According to PBEsol, Hf3ZrB2S2 (P3m1) (remark: without LO-TO splitting) has a highest-frequency Γ mode without LO–TO splitting of 581 cm^-1. At the PBEsol level, Sr2SiO4 (I4/mmm) (remark: without LO-TO splitting) shows a highest-frequency Γ mode without LO–TO splitting of 619 cm^-1. According to PET-OMat-S (machine-learned potential), Ta5Cr (C2/m) (+2% uniaxial deformation along [001]) (remark: without LO-TO splitting) has a highest-frequency Γ mode without LO–TO splitting of 213 cm^-1. At the PBEsol level, KLaTi2O6 (C2/m) (remark: without LO-TO splitting) shows a highest-frequency Γ mode without LO–TO splitting of 824 cm^-1.